formula, system, functional, remark, E_act vs. separately adsorbed reactants [eV]
surface reaction between Al(CH3)3* and MoO2F2* giving Al(CH3)3F* and MoO2F* on molybdenum (110), -, r2SCAN+rVV10//rev-vdW-DF2, "the same calculation in rev-vdW-DF2 missed its lab check; only an estimate, as no saddle converged; further bonds break past the saddle", 0.41
the reaction Ru(CH3)Cp(CO)2* + O* → Ru(CH3)Cp(CO)* + CO2* on Ru(0001), -, rev-vdW-DF2, "this method missed its lab check; a lower path, on which other bonds change too, may exist", 1.76
conversion of hexafluoroacetylacetonate and N2H4 to hexafluoroacetylacetone (enol) and NH2NH on rhodium (211) (all species adsorbed), "Hhfac: hexafluoroacetylacetone (enol), hfac: hexafluoroacetylacetonate", r2SCAN+rVV10//rev-vdW-DF2, the same calculation in rev-vdW-DF2 missed its lab check; a lower minimum lies just before the saddle; the slab's lower magnetic state isn't used, 0.46
Ir(CH2CHCH2)2* + O* → Ir(CH2CHCH2)(CH2CHCH)* + OH* on Ir(111), -, rev-vdW-DF2, "this method missed its lab check; the barrier may be far too high, as the path may not begin at the reactant's lowest pose", 1.33